Computed values

crystal; symmetry; system; functional; remark; result; expt.
trigonal tellurium; -; -; PBE+D3(BJ); -; "lattice constant a 4.361 Å; lattice constant c 5.924 Å"; a = 4.457, c = 5.926 Å (α (γSe type), 298 K)
Li₂TaNbO₆; R3; neutral missing tantalum atom (v_Ta), calculated in a cell of 40 atoms; PW91; -; "net spin moment of the cell 5 μB; largest spin moment on one atom 0.925 μB"; -
CoAg2Cu; C2/m; (010) surface, 8.0 Å film; PW91; -; net magnetic moment 0.42 μB per atom; -
PdTeSe (112̄0) surface; P3m1; d_slab = 9.7 Å; DFT-PBE; doubtful: it includes the strain energy of another functional's geometry; surface energy 0.60 J/m²; -
AgGaSeTe; C2; -; DFT-PBEsol; -; volume 27.0 Å³ per atom; -
Ruddlesden-Popper strontium orthotitanate; -; vanadium-on-titanium substitution, 1 in every 5 substituted; DFT-PBEsol; -; "lattice constant a 3.874 Å; lattice constant c 12.46 Å; mean distance from the doped site to its 6 nearest neighbours 1.917 Å; change in volume per atom -0.573 %"; -
wurtzite zinc sulfide (101̄0) surface; -; d_slab = 10.0 Å; LAK; -; computed smallest direct gap 3.017 eV; bulk ZnS (2H, P63mc): band gap = 3.91 eV (2 K, gap at Gamma)
HP3-silicon disulfide; -; -; HSEsol; -; computed band gap 3.95 eV; -
Bi2Sb2SeTe5; P2/m; sheet, 1 layer; DFT (LDA); -; ionization potential 5.20 eV; -
InGa₃Al₂As₂Sb₄; C2; -; MACE-MPA-0 (machine-learned potential); -; "shear modulus (Hill average) 15.81 GPa; Young's modulus (Hill average) 42.74 GPa; highest zone-centre vibration of the computed cell 227.6 cm⁻¹; Poisson's ratio (Hill average) 0.351; longitudinal speed of sound in a polycrystal 3.373 km/s; transverse speed of sound in a polycrystal 1.615 km/s"; -
hexagonal gadolinium oxysulfide; P3̄m1; -; DFT-PBE; -; net magnetic moment 2.80 μB per atom; -
rock-salt hafnium nitride; Fm3̄m; neutral missing nitrogen atom (v_N), calculated in a cell of 32 atoms; rVV10; -; density of states within about 0.4 eV of the Fermi level 0.323 states/eV per atom; -
Al₃GaP₄; P4̄3m; neutral missing phosphorus atom (v_P), vs. pure elements, 32 atoms/cell; DFT-PBEsol; -; formation energy 3.98 eV; -
MgCdTe2; P-4m2; Bi substituting for Mg, 1 in 8; DFT-PBEsol; -; substitution energy 3.11 eV; -
In₂Ga₂SbAsBi₂; R3m; -; PBE+D3; -; density of states within about 0.4 eV of the Fermi level 0.136 states/eV per atom; -
Sc₃Ga₂N₅; C2/m; oxygen-on-nitrogen substitution (O_N) (next to 3 Ga and 3 Sc), 1 in every 15 substituted; DFT-PBE; doubtful: it includes the strain energy of another functional's geometry; substitution energy -2.49 eV; -
Sn₂GeSeTe₂ (112̄0) surface; P3m1; d_slab = 6.4 Å; DFT-PBEsol; -; computed band gap 0.30 eV; -
Rb₂CaSnCl₅Br; Amm2; -; PET-OMat-S (machine-learned potential); -; volume 34.8 Å³ per atom; -
AlIn5Te3Se3; -; sheet; DFT-r2SCAN; doubtful; electron affinity 3.90 eV; -
FeAlF₅ (100) surface; Immm; d_slab = 7.2 Å; DFT-PBE; -; surface energy 0.54 J/m²; -
TaNbN₂; Pm; neutral missing niobium atom (v_Nb) (site 2 of 3), vs. pure elements, 24 atoms/cell; SevenNet-l3i5 (machine-learned potential); -; formation energy 3.36 eV; -
Pt2SiGe; Pmc21; (010) surface, 6.1 Å film; PET-OMat-S (machine-learned potential); -; surface energy 1.44 J/m²; -
gallium selenide; -; neutral missing selenium atom (v_Se) in a sheet, Ga-rich limit, 36-atom supercell; PET-OMat-S+D3(BJ) (machine-learned potential); -; formation energy 1.62 eV; -
SiH; P3̄m1; 2D form, 1-layer; rev-vdW-DF2; -; electron affinity 3.09 eV; -